First-principles data

ordered Hf0.75Zr1.25Al in Cm, #8 by DFT-r2SCAN -> ρ 7.319 g/cm³, nearest-neighbor distance averaged over all atoms 2.945 Å, unit-cell parameter a 10.98 Å, cell length b 9.507 Å, c lattice constant 5.494 Å, β (conventional cell) 119.6 deg
MnPd5 in P-62m, #189 by DFT-r2SCAN (remark: not the ground state) -> ρ 10.86 g/cm³, nearest-neighbor distance averaged over all atoms 2.761 Å, unit-cell parameter a 4.799 Å, c lattice constant 4.502 Å, average distance from the Mn site to its 12 nearest neighbors 2.766 Å